Computed values

GaMnO3 (Pnma)
functional: DFT-r2SCAN
volumetric mass density: 5.51 g/cm³
energy relative to competing phases: 54 meV/atom
atomisation energy per atom: 4.94 eV/atom

InZnAsTe (R3m)
functional: an optimally tuned hybrid with spin-orbit coupling
calculated band gap: 0.99 eV

Al6Fe5 (Immm)
functional: DFT-r2SCAN
stabilisation energy of spiral magnetic order with respect to the lowest-energy collinear order: 0.0 meV per magnetic atom
deviation from collinearity of the nearest mutually rotated spins in the spin spiral: 0.00 degrees
spin rotation per unit length along the spiral propagation direction: 0 ° per nm

NiFe2MnGe2 (P-3m1)
functional: DFT-r2SCAN
volumetric mass density: 8.44 g/cm³
energy relative to competing phases: 126 meV/atom
atomisation energy per atom: 4.24 eV/atom
DOS at EF: 0.52 per eV per atom

AlMgCaNaSi4O12(11-1) surface (C2)
functional: DFT-r2SCAN
E_surf: 1.38 J m-2

YNbF6 (Fm-3m)
functional: DFT-r2SCAN
calculated smallest direct band-gap energy Eg,dir: 0.69 eV

tetragonal NbO5P
functional: DFT-HSE06
calculated smallest direct band-gap energy Eg,dir: 5.20 eV

Ta2S5 (C2/m)
functional: DFT-HSE06
calculated smallest direct band-gap energy Eg,dir: 1.25 eV
calculated Eg^SOC: 0.98 eV

NiFeAs(101) surface (P4/nmm)
functional: DFT-r2SCAN
E_surf: 0.88 J m-2

Fe8CoRuRh6 (Pm-3m), (110) surface
functional: DFT-r2SCAN
E_surf: 2.24 J m-2

MnSrO2(010) surface (Pna21)
functional: DFT-r2SCAN
remark: perhaps lowered by a distortion
E_surf: 0.76 J m-2

TiCoCu2S4 (I-42m)
functional: DFT-r2SCAN
volume per atom: 18.5 A^3/atom